DFT results

According to r²SCAN, MgCo$_{4}$O$_{8}$ (R3m, rhombohedral) has a total magnetic moment per atom of 0.46 μ_B/atom. At the GGA-PBE level, Ti$_{2}$Zn$_{3}$Sb$_{4}$ (P$\bar{4}$3m, cubic) (at 1 GPa) shows a total magnetic moment per atom of 0.22 μ_B/atom. According to GGA-PBEsol, barium manganese arsenide (BaMn$_{2}$As$_{2}$) (I4/mmm, tetragonal) (ε$_{biax}$ = +1% in the (001) plane, all other strains zero) has a total magnetic moment per atom of 0.00 μ_B/atom. According to r²SCAN, rubidium hexafluoromanganate(IV) (Rb$_{2}$MnF$_{6}$) (Fm$\bar{3}$m, cubic) has a total magnetic moment per atom of 0.33 μ_B/atom. According to HSE06, Nd$_{2}$NiO$_{4}$ (I4/mmm, tetragonal) ((110) biaxial strain, ε = +2%) has a total magnetic moment per atom of 0.86 μ_B/atom. According to GGA-PBEsol, Sc$_{2}$FeAlO$_{6}$ (C2/m, monoclinic) (remark: doubtful) has a total magnetic moment per atom of 0.23 μ_B/atom. At the optB86b-vdW level, a sheet of VOCl shows a total magnetic moment per atom of 0.67 μ_B/atom. According to GGA-PBEsol, FeCoNi$_{2}$ (Pmm2, orthorhombic) ((001) biaxial strain, ε = -2%) has a total magnetic moment per atom of 1.39 μ_B/atom. At the r²SCAN level, Ni$_{2}$AlAsO$_{6}$ (Cmcm, orthorhombic) shows a total magnetic moment per atom of 0.00 μ_B/atom. According to GGA-PBEsol, Ba$_{2}$CoCuO$_{6}$ (P$\bar{3}$m1, trigonal) (uniaxial [0001] strain of -1.5%) has a total magnetic moment per atom of 0.00 μ_B/atom. According to revPBE, Cu$_{3}$ZnF$_{8}$ (Cmmm, orthorhombic) has a total magnetic moment per atom of 0.25 μ_B/atom. According to BLYP, CuMnSb (I-4m2) has a total magnetic moment per atom of 0.00 μ_B/atom.